DFT results

Formula, Space group, System, Functional, Remark, Result
Lu4NiCd, "F-43m, no. 216", "V_Lu^{0} (next to 3 Ni), 24-atom cell", PBEsol, -, theoretical gap between filled and empty levels 0.000 eV
zinc-blende HfC, F-43m, "Al substituting for Hf, 1 in 16", LDA, -, theoretical gap between filled and empty levels 0.000 eV
KCdSb, P4/nmm, "In substituting for Cd, 1 in 8", PBE, -, theoretical gap between filled and empty levels 0.000 eV
WMoSe2Te2, "P-6m2, no. 187", "V_W^{0}, 24-atom cell", PBE0, "doubtful: the moment doesn't fit the electron count, so bands are partly filled on this k-mesh", theoretical gap between filled and empty levels 0.000 eV; net spin moment of the cell 1.501 μB; largest spin moment on one atom 0.201 μB
chalcopyrite cadmium germanium diarsenide, -, "V_Cd^{0}, 32-atom cell", LDA, -, theoretical gap between filled and empty levels 0.000 eV
α-trimagnesium dibismuthide, "P-3m1, no. 164", "Ag_Mg (6-fold site), 1 in 18", LDA, -, theoretical gap between filled and empty levels 0.000 eV
InGa2AsSb2, I-4m2, "Sn substituting for In, 1 in 5", PBE, -, theoretical gap between filled and empty levels 0.000 eV
ordered W0.25Mo0.75S2, "Pmm2, no. 25", "V_Mo^{0} (site 3 of 3), 24-atom cell", r2SCANh, "doubtful: the moment doesn't fit the electron count, so bands are partly filled on this k-mesh", theoretical gap between filled and empty levels 0.000 eV; net spin moment of the cell 1.5 μB; largest spin moment on one atom 0.151 μB